compound; space group; case; method; remark; result
InSb; -; (110) film, about 9 Å thick; GLLB-SC; -; calculated smallest direct gap 1.286 eV
ZrSnS2Se2; Pm, monoclinic; nanosheet, 2-layer; MS2; -; calculated band gap 0.00 eV
MoSeTe; R3m; sheet, 1 layer; PBE+D3(BJ); doubtful; electron affinity 4.11 eV
B33 ZrNi; -; (0 1 0) face, 10.0 Å thick film; PET-OMat-S (machine-learned potential); -; surface energy 1.29 J/m2
yttrium orthoaluminate; -; (11-20)-cut slab, ~11 Å thick, indexed on the ordered crystal's axes, outermost O replaced by Se; PBE; -; "mean distance to the nearest neighbour 2.007 Å; height between the outermost atoms 11.57 Å; distance from a replaced site to the nearest atom of the rest of the film 2.440 Å"
δ-NbNi3; -; (1 0 0) face, 8.4 Å thick film; PBEsol; -; work function 4.84 eV
ilmenite-type sodium niobium oxide; -; neutral point defect Nb_Na, 40-atom cell, μi = μi(pure element); PBE; doubtful: it includes the strain energy of another functional's geometry; formation energy 3.06 eV
TiSiGe; P2/c, monoclinic; (0 0 1) face, 9.0 Å thick film; PBEsol; -; density of states within about 0.2 eV of the Fermi level 0.570 states/eV per atom
Au2InSn; Pmn2_1, orthorhombic; -; r2SCAN; -; calculated band gap 0.00 eV
boron nitride; Fmm2, orthorhombic; nanosheet, 2-layer; r2SCAN+rVV10; -; ionization energy 5.98 eV
Hg2ZnTe3; Cc, monoclinic; -; mBJ; -; calculated band gap 0.75 eV
AuBr; P42/ncm; sheet, 2 layers; LDA; doubtful; hole mass (harmonic mean over directions) 0.569 m_e